Cu2HgSnS4 (I-42m, no. 121), (001) plane strained biaxially by -1% by r²SCAN -> E_strained − E_unstrained 1.061 meV per atom, average in-plane stress (tensile positive) -0.733 GPa